zinc-blende silicon carbide, Al_Si-C_Si pair, 3C polytype, charge 0, spin 1/2, about Cs symmetry, nucleus: Si with 4 C at 1.86 to 1.94 Å, 1.94 Å from the atom with the most spin, mean of 2 alike / r2SCAN on HSE06 geometries / net spin on the atom (in its Voronoi cell): 0.003 electrons
diamond cubic silicon [Fd-3m, No. 227], Zn_Si-Ni_i pair, charge 0, spin 1, about C3v symmetry, nucleus: Si with 3 Si at 2.34 to 2.36 Å, 1 Ni at 2.49 Å and 1 Zn at 2.51 Å, 2.49 Å from the atom with the most spin, mean of 3 alike / PBEsol on HSE06 geometries (remark: the ground state is unsure) / net spin on the atom (in its Voronoi cell): 0.143 electrons
hexagonal La2O3 [P-3m1], N on O's site next to a vacancy of La, charge -3, spin 1/2, on the O site with 6 La at a mean 2.73 Å, about C1 symmetry, nucleus: La with 6 O at 2.28 to 2.84 Å and 1 N at 2.73 Å, 2.73 Å from the atom with the most spin, mean of 2 alike / r2SCAN on HSE06 geometries / net spin on the atom (in its Voronoi cell): -0.003 electrons
zinc-blende GeSi, Au_Si defect, an ordered alloy, charge +1, spin 1, about C1 symmetry, nucleus: Si with 4 Ge at 2.38 to 2.41 Å, 3.96 Å from the atom with the most spin, mean of 2 alike / r2SCAN on HSE06 geometries (remark: the ground state is unsure) / net spin on the atom (in its Voronoi cell): 0.037 electrons
cassiterite (tin dioxide), Rh_Sn defect, charge 0, spin 1/2, about D2h symmetry, nucleus: Sn with 6 O at 2.06 to 2.07 Å, 3.7 Å from the atom with the most spin, mean of 4 alike / r2SCAN on HSE06 geometries / net spin on the atom (in its Voronoi cell): 0.000 electrons
β-gallium oxide, Os_Ga defect, charge +2, spin 3/2, on the Ga site with 6 O at a mean 2.00 Å, about Cs symmetry, nucleus: Os with 6 O at 1.92 to 2.00 Å, part of the defect and with the most spin / PBEsol on HSE06 geometries / net spin on the atom (in its Voronoi cell): 1.861 electrons
beta-Si3N4 [P63/m], vanadium (V, which isn't a vacancy) on Si's site, charge -2, spin 3/2, about Cs symmetry, nucleus: Si with 4 N at 1.64 to 1.75 Å, 3.14 Å from the atom with the most spin / r2SCAN on HSE06 geometries / net spin on the atom (in its Voronoi cell): 0.021 electrons
cubic yttrium oxide, N_O-V_O pair, charge 0, spin 1/2, about C1 symmetry, nucleus: Y with 4 O at 2.19 to 2.38 Å and 1 N at 2.20 Å, 3.71 Å from the atom with the most spin / DFT-HSE06 / net spin on the atom (in its Voronoi cell): 0.116 electrons / net s spin on the atom (in its PAW sphere): 0.003 electrons / net p spin on the atom (in its PAW sphere): 0.022 electrons / net d spin on the atom (in its PAW sphere): 0.027 electrons / net f spin on the atom (in its PAW sphere): 0.003 electrons
baddeleyite-type hafnium oxide, Sn_Hf-Sr_Hf pair, charge -1, spin 1/2, about C1 symmetry, nucleus: Sn with 6 O at 1.99 to 2.14 Å, part of the defect, 2.78 Å from the atom with the most spin / r2SCAN on HSE06 geometries (remark: this charge is never the stable one) / net spin on the atom (in its Voronoi cell): -0.005 electrons
MgO (magnesium oxide) [Fm-3m, No. 225], B_Mg-Ti_Mg pair, charge +1, spin 1, about C1 symmetry, nucleus: Ti with 6 O at 2.08 to 2.25 Å, part of the defect and with the most spin / DD-PBE0 on HSE06 geometries / net spin on the atom (in its Voronoi cell): 1.676 electrons
cubic indium phosphide [F-43m, No. 216], C_P-Cd_In pair, charge -1, spin 1/2, about C3v symmetry, nucleus: In with 4 P at 2.55 to 2.57 Å, 6.57 Å from the atom with the most spin, mean of 3 alike / DD-PBE0 on HSE06 geometries / net spin on the atom (in its Voronoi cell): 0.005 electrons
zinc-blende gallium phosphide [F-43m, No. 216], Ti_Ga defect, charge -1, spin 1, about Td symmetry, nucleus: P with 4 Ga at 2.35 to 2.36 Å, 5.97 Å from the atom with the most spin, mean of 12 alike / DD-PBE0 on HSE06 geometries / net spin on the atom (in its Voronoi cell): 0.004 electrons
quartz (silica) [P3221, No. 154], Al_Si-Li_i pair, charge +1, spin 1/2, about C1 symmetry, nucleus: Si with 4 O at 1.59 to 1.69 Å, 1.69 Å from the atom with the most spin / PBEsol on HSE06 geometries (remark: HSE06, which gave the structure, may spread the hole too far) / net spin on the atom (in its Voronoi cell): -0.009 electrons
ZrSiO4 (zirconium silicate) [I41/amd, No. 141], P_Si defect, charge -2, spin 1/2, about C1 symmetry, nucleus: Si with 4 O at 1.66 to 1.74 Å and 1 P at 2.45 Å, 2.45 Å from the atom with the most spin / r2SCAN on HSE06 geometries (remark: this charge is never the stable one) / net spin on the atom (in its Voronoi cell): 0.034 electrons
wurtzite gallium nitride [P63mc, No. 186], Cd_Ga-In_Ga pair, charge 0, spin 1/2, about Cs symmetry, nucleus: Cd with 4 N at 2.14 to 2.25 Å, part of the defect, 2.25 Å from the atom with the most spin / DD-PBE0 on HSE06 geometries / net spin on the atom (in its Voronoi cell): 0.044 electrons
alpha-germanium, Sb_Ge-V_Ge pair, at the measured lattice, charge 0, spin 1/2, about Cs symmetry, nucleus: Ge with 4 Ge at 2.45 to 2.49 Å, 5.98 Å from the atom with the most spin, mean of 2 alike / r2SCAN on HSE06 geometries / net spin on the atom (in its Voronoi cell): 0.020 electrons
monoclinic zirconia, Ga_Zr-Sc_Zr pair, charge -1, spin 1/2, about C1 symmetry, nucleus: Sc with 7 O at 2.06 to 2.29 Å, part of the defect, 2.29 Å from the atom with the most spin / PBEsol on HSE06 geometries (remark: this charge is never the stable one) / net spin on the atom (in its Voronoi cell): -0.009 electrons
w-aluminum nitride, Ga_Al-Zr_Al pair, charge 0, spin 1/2, about Cs symmetry, nucleus: Zr with 5 N at 2.06 to 2.72 Å, part of the defect and with the most spin / DD-PBE0 on HSE06 geometries / net spin on the atom (in its Voronoi cell): 0.599 electrons
alpha-quartz GeO2 [P3121], Y on Ge's site next to Y on Ge's site, charge -1, spin 1/2, about C1 symmetry, nucleus: Y with 6 O at 2.10 to 2.91 Å, part of the defect, 6.58 Å from the atom with the most spin / r2SCAN on HSE06 geometries (remark: this charge is never the stable one) / net spin on the atom (in its Voronoi cell): 0.000 electrons
sinoite (disilicon dinitride oxide), N_O-N_O pair, charge -1, spin 1/2, about Cs symmetry, nucleus: Si with 1 O at 1.62 Å and 3 N at 1.72 to 1.73 Å, 3.14 Å from the atom with the most spin, mean of 2 alike / r2SCAN on HSE06 geometries (remark: this charge is never the stable one) / net spin on the atom (in its Voronoi cell): 0.000 electrons
HfSiO4 (hafnium silicate) [I41/amd, No. 141], F_O-P_Si pair, charge +1, spin 1/2, about Cs symmetry, nucleus: Si with 4 O at 1.62 to 1.65 Å, 2.71 Å from the atom with the most spin / DD-PBE0 on HSE06 geometries (remark: this charge is never the stable one) / net spin on the atom (in its Voronoi cell): 0.022 electrons